Calculations on N replacing C (site 2 of 4) in monoclinic Ta5Nb2C7 (C2/m, No. 12) (7.14% N-doped) with revTPSS yield an electronic DOS in a window of about ±0.4 eV centered on the Fermi energy of 0.326 states/eV per atom. Calculations on a neutral missing Bi atom in cubic Au2Bi (Fd-3m, No. 227) (24-atom supercell, Au-rich conditions) with PBE+D3 (remark: doubtful: it includes the strain energy of another functional's geometry) yield a formation enthalpy of 1.35 eV. With PBE0@PBE, we obtain for orthorhombic antimony selenide (Pnma, No. 62) a calculated minimum vertical band gap of 1.882 eV. Experiment gives it a smallest direct gap of 1.17 eV (orthorhombic, 298 K). Calculations on the (11-20) surface of Mg3P2 (P-3m1) (12.4 Å film) with PET-OMAD-S (machine-learned potential) yield a surface energy γ of 0.93 J m-2. With PBE, we obtain for orthorhombic TiSn2O6 (C222, No. 21) a direction-averaged optical dielectric constant of 3.004. With PET-OMat-S (machine-learned potential), we obtain for neutral Se on the S site in trigonal NbPtSSe3 (P3m1, No. 156) (24-atom cell, chemical potentials of the pure elements) (remark: doubtful: it includes the strain energy of another functional's geometry) a formation enthalpy of 0.20 eV. With MACE-MPA-0 (machine-learned potential), we obtain for Sc2InGaN4 (P4/mmm) a formation energy per atom of -0.86 eV/atom. Calculations on tetragonal ordered Hf0.5Ti0.5N(110) surface (P4/mmm, No. 123) (8.8 Å thick) with PET-MAD-S 1.6 (machine-learned potential) yield a surface energy γ of 1.33 J m-2. With r2SCAN, we obtain for tetragonal ordered Ta0.5Nb0.5Te4 (P422, No. 89) a formation energy per atom of -0.32 eV/atom. Calculations on neutral Ga on the Sb site (site 5 of 5) in monoclinic ordered In0.2Ga0.8Sb (Cm, No. 8) (30-atom host supercell) with PBEsol yield an average outward displacement of the defect's nearest neighbors of -0.191 angstrom and a maximum atomic displacement in the host lattice of 0.262 angstrom. With EAM (force field), we obtain for monoclinic FeCu4Al5 (C2/m, No. 12) (remark: doubtful: it relaxed to a cell whose proportions differ from the given one's by over 8%) a volume per atom of 15.3 Å³/atom. Calculations on trigonal ZnAl2 (P-3m1, No. 164) with PBEsol yield an electronic DOS in a window of about ±0.4 eV centered on the Fermi energy of 0.378 states/eV per atom. With LDA, we obtain for a (010)-oriented film of ordered Ni2Ge0.5Si0.5 (≈10-Å-thick layer with the outermost Ge substituted by Ti, indices in the ordered crystal's lattice basis) an E_vac − EF of 3.69 eV. Calculations on a neutral missing Pt atom in monoclinic PtFe (C2/m, No. 12) (32-atom supercell, Fe-rich conditions) with PBE yield a formation enthalpy of 1.76 eV. With PBE, we obtain for monoclinic PdNiTe4(010) surface (C2/m, No. 12) (8.0 Å thick) an average nearest-neighbor distance ⟨dNN⟩ of 2.564 angstrom, a slab thickness between the outermost nuclei of 6.302 angstrom and a smallest interatomic separation of 2.484 angstrom. Calculations on an isolated sheet of hexagonal boron phosphide (P-6m2, No. 187) (2L) with HSE06@PBE (remark: doubtful) yield a valence band maximum below the vacuum level of 5.47 eV.